HSE06 predicts that KZr2N3 (P-3m1) has a calculated smallest valence-to-conduction band separation at the same k-point of 3.33 eV, a calculated band gap with SOC of 2.66 eV, a calculated density of 5.16 g cm⁻³ and a formation energy ΔE_cp relative to the most competing phases of -96 meV per atom.

HSE06 gives CdCN2 (cadmium carbodiimide) (R-3m) a calculated smallest valence-to-conduction band separation at the same k-point of 3.68 eV, a calculated band gap with SOC of 3.65 eV, a calculated density of 4.75 g cm⁻³ and a formation energy ΔE_cp relative to the most competing phases of 99 meV per atom.

HSE06 predicts that MgMoO5Zn (C2/m) has a calculated smallest valence-to-conduction band separation at the same k-point of 4.12 eV and a calculated band gap with SOC of 4.08 eV.

HSE06+D3 gives GaNHF (P-3m1) a calculated smallest valence-to-conduction band separation at the same k-point of 4.08 eV, a calculated band gap with SOC of 4.06 eV, a calculated density of 3.72 g cm⁻³ and a formation energy ΔE_cp relative to the most competing phases of 267 meV per atom.

HSE06 gives LiLuF4 (lutetium lithium fluoride) (I41/a) a calculated smallest valence-to-conduction band separation at the same k-point of 10.12 eV. When it is measured, the band gap is 10.4 eV (scheelite, single crystal).

HSE06 predicts that O7P2V (Fdd2) has a calculated smallest valence-to-conduction band separation at the same k-point of 4.25 eV.

r2SCAN+U predicts that CsF3V (P63/mmc) has a calculated smallest valence-to-conduction band separation at the same k-point of 3.13 eV.

HSE06 gives Ca2AcPI4 (P3m1) a calculated smallest valence-to-conduction band separation at the same k-point of 2.92 eV and a calculated band gap with SOC of 2.71 eV.

HSE06 gives Ti3SnO8 (C2/m) a calculated smallest valence-to-conduction band separation at the same k-point of 4.17 eV, a calculated band gap with SOC of 4.04 eV, a calculated density of 4.20 g cm⁻³ and a formation energy ΔE_cp relative to the most competing phases of 161 meV per atom.

HSE06 predicts that N2PoZr2 (P21/m) has a calculated smallest valence-to-conduction band separation at the same k-point of 1.12 eV and a calculated band gap with SOC of 0.47 eV.

r2SCAN+rVV10 predicts that AlBeCuHgTe4 (I-4) has a calculated smallest valence-to-conduction band separation at the same k-point of 1.27 eV.

HSE06 gives Ac4Be3O9 (Aem2) a calculated smallest valence-to-conduction band separation at the same k-point of 5.48 eV.

HSE06 gives GaAsO3 (P6322) a calculated smallest valence-to-conduction band separation at the same k-point of 5.03 eV.

HSE06 predicts that Ca2MgCrN4 (I-4) has a calculated smallest valence-to-conduction band separation at the same k-point of 2.37 eV.

HSE06 predicts that GaMg2O6Sb (R3) has a calculated smallest valence-to-conduction band separation at the same k-point of 5.31 eV and a calculated band gap with SOC of 5.11 eV.

HSE06 predicts that BeTe (beryllium telluride) (P63mc) has a calculated smallest valence-to-conduction band separation at the same k-point of 3.71 eV, a calculated band gap with SOC of 2.55 eV, a calculated density of 5.09 g cm⁻³ and a formation energy ΔE_cp relative to the most competing phases of -498 meV per atom. In the lab, BeTe (F-43m) shows a smallest direct gap of 4.1 eV (298 K), a band gap of 2.8 eV (indirect) and a density of 5.09 g/cm³.